Within r2SCAN+D3(BJ), W2Mo2S2Te5Se [Cm] is found to have an energy of formation of -0.43 eV per atom.

Within DFT-r2SCAN, FePt₃Ni₃ (11-20) [No. 160] (4.0 Å film) is found to have a mean distance to the nearest neighbour of 2.428 Å, a distance between the film's outermost nuclei of 2.613 Å and a shortest distance between two atoms of 2.242 Å.

Within PET-OMat-S (machine-learned potential), the Ni_Cu defect in NbCo₂Cu [No. 225] (1 in 8) is found to have a substitution energy of 0.04 eV.

A neutral Ni interstitial in HfNiGe [F-43m] (24-atom cell, from the pure elements) was studied in SCAN+rVV10 (remark: doubtful: it includes the strain energy of another functional's geometry), where its defect formation energy equals 0.82 eV.

A (100) slab of avogadrite (KBF₄) [No. 62] (4.3 Å film) was studied in DFT-HSE06, where its ionization potential equals 10.47 eV.

W₂IrPt (110) [No. 123] (9.6 Å film) was studied in HSE12s, where its work function equals 4.78 eV.

InAgCu₆Ni₄Sn₄ [No. 12] was studied in DFT-r2SCAN, where its volume equals 14.7 Å³ per atom.

The (010) surface of CdS [Pmmn] (19.1 Å film) was studied in TASK, where its electron affinity equals 3.35 eV. In the lab, CdS (P63mc) shows an electron affinity of 4.5 eV.

Zr3N [R-3c] was studied in MACE-MPA-0 (machine-learned potential), where its lowest optical phonon at the zone centre (negative if imaginary) equals 91.38 cm⁻¹.

The neutral Vac_N defect (site 6 of 6) in YSc₄InN₆ [No. 156] (36-atom cell, from the pure elements) was studied in DFT-r2SCAN, where its defect formation energy equals 2.23 eV.

The (100) surface of Y2Zn2Al [P4/mbm] (13.8 Å film) was studied in DFT-PBEsol, where its density of states within about 0.2 eV of the Fermi level equals 0.944 states/eV per atom.

Sc3ZnAl3Si2 [P-62m] was studied in DFT-PBEsol, where its elastic constant C33 equals 168.3 GPa, its elastic constant C44 equals 79.14 GPa, its Poisson's ratio (Hill average) equals 0.237, its longitudinal speed of sound in a polycrystal equals 7.089 km/s, its transverse speed of sound in a polycrystal equals 4.160 km/s and its elastic Debye temperature equals 535.8 K.

Within DFT-PBEsol, ZrIrSi [No. 62] is found to have a volume of 15.8 Å³ per atom.

Within DFT-r2SCAN, V₂AuS₄ (100) [No. 44] (7.8 Å film) is found to have a mean distance to the nearest neighbour of 2.258 Å, a distance between the film's outermost nuclei of 6.695 Å and a shortest distance between two atoms of 2.125 Å.

Rh₃Zn₂Sb [No. 164] was studied in PET-OMAD-S (machine-learned potential), where its bulk modulus equals 179 GPa.

Within HSE12s, HgSb₂ (110) [No. 141] (4.1 Å film) is found to have an ionization potential of 4.49 eV.